First-principles data

| compound | case | method | remark | Ti 2p3/2 XPS peak position on a Fermi-referenced binding-energy scale calibrated with one measured line [eV] |
|---|---|---|---|---|
| TiN(111), with a full layer of O in the places of the next N, and H on one O in three | surface Ti atom (bonded to 3 O, and to Cl of the adsorbate; 0.6 Å above the adsorbate-free surface's top heavy atom) beside adsorbed atomic Cl, coverage 1.08 per nm² | r2SCAN ΔSCF on r2SCAN+rVV10 geometries | its lab check passed, but had no case like this; an idealized termination; its calibration, in a metal, may not carry over; a bond of the surface opens | 455.71 |
| bare (001) surface of C54-TiSi2 | surface Ti atom (bonded to 8 Si, and to N of the adsorbate; level with the adsorbate-free surface's top heavy atom) beside intact adsorbed pyrrole, θ = 0.64 nm⁻² | PBEsol ΔSCF on r2SCAN+rVV10 geometries | its lab check passed, but had no case like this; the thin slab distorts; the surface is metastable, as it has a lower form; its calibration, in a metal, may not carry over | 453.86 |